Calculated properties

Task: estimate the r2SCAN meta-GGA result for tetragonal Sn3Pt12Ti (space group P4/mmm, tetragonal).
Answer: bulk resistivity times mean free path along the axis where the product is largest 45.6 ×10⁻¹⁶ Ω m²

Q: What does r2SCAN meta-GGA give for tetragonal Al2Pt9V (space group P4/mmm, tetragonal)?
A: The bulk resistivity times mean free path along the axis where the product is largest is 17.0 ×10⁻¹⁶ Ω m² and the current spin polarization is 3 %.

Q: What does r2SCAN meta-GGA give for orthorhombic La5ON4 (space group Immm, orthorhombic)?
A: The bulk resistivity times mean free path along the axis where the product is largest is 39.2 ×10⁻¹⁶ Ω m².

Task: estimate the r2SCAN meta-GGA result for tetragonal Pd4MnCa2Ge3 (space group P-4m2, tetragonal).
Answer: bulk resistivity times mean free path along the axis where the product is largest 30.3 ×10⁻¹⁶ Ω m²

Task: estimate the r2SCAN meta-GGA result for Co3Si (space group P63/mmc).
Answer: bulk resistivity times mean free path along the axis where the product is largest 14.9 ×10⁻¹⁶ Ω m² and current spin polarization 72 %

Q: What does r2SCAN meta-GGA give for LaFeGa4 (space group Pmma)?
A: The bulk resistivity times mean free path along the axis where the product is largest is 61.3 ×10⁻¹⁶ Ω m².

Q: What does r2SCAN meta-GGA give for trigonal Fe7Ti5 (space group P-3m1, trigonal)?
A: The bulk resistivity times mean free path along the axis where the product is largest is 17.3 ×10⁻¹⁶ Ω m² and the current spin polarization is 16 %.

Q: What does r2SCAN meta-GGA give for tetragonal InAuBaGe2 (space group I4mm, tetragonal)?
A: The bulk resistivity times mean free path along the axis where the product is largest is 26.2 ×10⁻¹⁶ Ω m².

Task: estimate the r²SCAN+rVV10 result for monoclinic Bi8Ag3S13 (space group C2/m, monoclinic).
Answer: bulk resistivity times mean free path along the axis where the product is largest 861 ×10⁻¹⁶ Ω m²

Task: estimate the r²SCAN+rVV10 result for monoclinic RhNi2Se6 (space group C2/m, monoclinic).
Answer: bulk resistivity times mean free path along the axis where the product is largest 42.6 ×10⁻¹⁶ Ω m²

Q: What does r2SCAN meta-GGA give for Bi3PtO7 (space group C2221)?
A: The bulk resistivity times mean free path along the axis where the product is largest is 81.9 ×10⁻¹⁶ Ω m².

Task: estimate the r2SCAN meta-GGA result for orthorhombic ZnAu2Ag (space group Immm, orthorhombic).
Answer: bulk resistivity times mean free path along the axis where the product is largest 9.98 ×10⁻¹⁶ Ω m²

Task: estimate the r2SCAN meta-GGA result for tetragonal CoMnGe4 (space group I4/m, tetragonal).
Answer: bulk resistivity times mean free path along the axis where the product is largest 32.5 ×10⁻¹⁶ Ω m² and current spin polarization 71 %

Task: estimate the r2SCAN meta-GGA result for tetragonal ZnPdMg2Ba (space group P4/mmm, tetragonal).
Answer: bulk resistivity times mean free path along the axis where the product is largest 21.0 ×10⁻¹⁶ Ω m² and current spin polarization 18 %

Task: estimate the r2SCAN meta-GGA result for Ca2AuSi (space group P21/m).
Answer: bulk resistivity times mean free path along the axis where the product is largest 59.0 ×10⁻¹⁶ Ω m²

Task: estimate the r2SCAN meta-GGA result for rhombohedral HgNa3F6 (space group R3, rhombohedral).
Answer: bulk resistivity times mean free path along the axis where the product is largest 117 ×10⁻¹⁶ Ω m² and current spin polarization -100 %